Calculated properties

compound, space group, case, theory, result
MnO6Sr2Ti, I4/m, -, LDA, lattice constant a 5.363 Å; lattice constant c 7.584 Å
CdO6Sn2Zn, R3, "In at the Zn position, 1-in-4 replacement", PBE, lattice constant a 5.515 Å; lattice constant c 14.82 Å; mean distance from the doped site to its 3 nearest neighbours 2.168 Å; change in volume per atom 2.159 %
Ge5Si, Cm, "P at the Si position, biaxially strained by +1.5% in the (11-20) plane ({110} in cubic notation), substituted fraction 1/4", PBE, lattice constant a 7.104 Å; lattice constant b 4.036 Å; lattice constant c 10.03 Å; mean distance from the doped site to its 4 nearest neighbours 2.496 Å; change in volume per atom 0.479 %
Cd3Hg3SSe5, P3m1, -, r²SCAN, lattice constant a 4.331 Å; lattice constant c 21.21 Å
CHf7N7Zr, P1, "Cl at the N position (site 1 of 7), 1-in-14 replacement", PBEsol, lattice constant a 3.166 Å; lattice constant b 5.480 Å; lattice constant c 11.41 Å; mean distance from the doped site to its 6 nearest neighbours 2.455 Å; change in volume per atom 2.823 %
Cu2S4SnZn, I-4, "Al at the Sn position, 1-in-4 replacement", PBEsol, lattice constant a 5.340 Å; lattice constant c 10.75 Å; mean distance from the doped site to its 4 nearest neighbours 2.283 Å; change in volume per atom -1.788 %
Sc2FeO3S, P-6m2, -, PBEsol, lattice constant a 3.319 Å; lattice constant c 10.48 Å
CdHgSTe, R3m, -, PBEsol, lattice constant a 4.368 Å; lattice constant c 21.46 Å; density 6.642 g/cm³; mean distance to the nearest neighbour 2.598 Å; shortest distance between two atoms 2.505 Å
AgP2SbSe6, C2, -, r²SCAN+D3(BJ), lattice constant a 6.564 Å; lattice constant b 11.50 Å; lattice constant c 7.111 Å; density 4.962 g/cm³; mean distance to the nearest neighbour 2.318 Å; β of the conventional cell 107.4 °
Mo4W, Fmmm, -, PBEsol, lattice constant a 3.137 Å; lattice constant b 4.440 Å; lattice constant c 22.15 Å; density 12.22 g/cm³; mean distance to the nearest neighbour 2.711 Å; shortest distance between two atoms 2.708 Å
GeSiW, Cm, "Sb at the Ge position (site 3 of 5), 20% Sb-doped", r²SCAN, lattice constant a 8.116 Å; lattice constant b 4.678 Å; lattice constant c 12.35 Å; mean distance from the doped site to its 10 nearest neighbours 2.740 Å; change in volume per atom 3.759 %
CoAg2Al3, P3m1, "Cd substituting for Al (site 3 of 3), 1 in 12", PBE, lattice constant a 2.904 Å; lattice constant c 12.92 Å; mean distance from the doped site to its 3 nearest neighbours 2.657 Å; change in volume per atom 1.853 %
Au2Mn, I4/mmm, "Ga at the Au position, 1-in-18 replacement", PBE, lattice constant a 3.414 Å; lattice constant c 8.696 Å; mean distance from the doped site to its 10 nearest neighbours 2.823 Å; change in volume per atom 0.218 %
NbSSe, R3m, -, PBE+D3(BJ), lattice constant a 3.357 Å; lattice constant c 18.09 Å; density 5.756 g/cm³; mean distance to the nearest neighbour 2.504 Å; mean spacing of the layers 6.029 Å
LaNb2O8Y, C2, -, PBEsol, lattice constant a 7.118 Å; lattice constant b 11.16 Å; lattice constant c 5.111 Å
N2TiZr, R-3m, "Hf at the Zr position, 1-in-7 replacement", LDA, lattice constant a 3.085 Å; lattice constant c 15.03 Å; mean distance from the doped site to its 6 nearest neighbours 2.202 Å; change in volume per atom -0.234 %
C2SiTa3, P6_3/mmc, "B at the C position, 25% B-doped", r²SCAN, lattice constant a 3.201 Å; mean distance from the doped site to its 6 nearest neighbours 2.253 Å; change in volume per atom 1.399 %
C2HfSi, P3m1, "N at the C position (next to 4 Si), 6.25% N-doped", PBEsol, lattice constant a 3.290 Å; lattice constant c 10.99 Å; mean distance from the doped site to its 4 nearest neighbours 1.999 Å; change in volume per atom -0.550 %
GeSi4Sn3, R3m, -, PBEsol, lattice constant a 4.126 Å; lattice constant c 41.15 Å
Ge4SSnTe4, Cm, -, PBE, lattice constant a 7.688 Å; lattice constant b 4.203 Å; lattice constant c 17.23 Å; density 5.716 g/cm³; mean distance to the nearest neighbour 2.761 Å; β of the conventional cell 96.75 °
AlIn3O6, R3, -, PBE, lattice constant a 5.383 Å; lattice constant c 14.22 Å
Pd3Li, Pm-3m, "In substituting for Li, 1 in 8", PBE, lattice constant a 3.908 Å; mean distance from the doped site to its 12 nearest neighbours 2.805 Å; change in volume per atom 1.763 %
C2Ge2Si3Sn, Pmm2, "(001) biaxial strain ε_∥ = +3%, ordered-cell indexing", PBEsol, lattice constant a 3.222 Å; lattice constant b 8.071 Å; lattice constant c 5.289 Å
Al2GaN3, P3m1, "Sn at the Ga position, 1-in-4 replacement", PBEsol, lattice constant a 3.155 Å; lattice constant c 7.755 Å; mean distance from the doped site to its 4 nearest neighbours 2.080 Å; change in volume per atom 3.427 %
VTaC2, I41/amd, "W substituting for Ta, 1 in 8", PBEsol, lattice constant a 4.304 Å; lattice constant c 8.560 Å; mean distance from the doped site to its 6 nearest neighbours 2.148 Å; change in volume per atom -0.559 %
N3Sc2Y, Pmmm, "Pb at the Y position, 1-in-4 replacement", PBEsol, lattice constant a 3.247 Å; lattice constant b 4.599 Å; lattice constant c 9.796 Å; mean distance from the doped site to its 6 nearest neighbours 2.335 Å; change in volume per atom -0.430 %
InN3ScY, I4mm, -, PBEsol, lattice constant a 3.308 Å; lattice constant c 14.01 Å
Al3As2Sb, P3m1, "Be at the Al position (next to 4 As), 16.7% Be-doped", PBE, lattice constant a 4.075 Å; lattice constant c 10.25 Å; mean distance from the doped site to its 4 nearest neighbours 2.382 Å; change in volume per atom -4.406 %
As4HfMg2Si, I-4, "Ga at the Si position, 1-in-4 replacement", PBEsol, lattice constant a 5.887 Å; lattice constant c 11.78 Å; mean distance from the doped site to its 4 nearest neighbours 2.454 Å; change in volume per atom 0.617 %
Pb2STe, R-3m, "As at the Te position, 25% As-doped", r²SCAN, lattice constant a 4.373 Å; lattice constant c 21.36 Å; mean distance from the doped site to its 6 nearest neighbours 3.067 Å; change in volume per atom -3.456 %
PtNiGeSi, P21/m, -, PBE, lattice constant a 5.377 Å; lattice constant b 3.576 Å; lattice constant c 6.090 Å; density 10.05 g/cm³; mean distance to the nearest neighbour 2.386 Å; β of the conventional cell 90.05 °
Hg8S3Se3Te2, P3m1, -, LDA, lattice constant a 4.277 Å; lattice constant c 28.14 Å